crystal, symmetry, case, method, density of states within about 0.4 eV of the Fermi level [states/eV per atom]
Cu₃IrMg₂, "R3̄m, #166", "point defect Ir_Mg⁰, 24-atom cell", DFT-PBEsol, 0.492
InTe, "Fm3̄m, #225", "point defect Zr_In, 1 in 16", DFT (r2SCAN), 0.429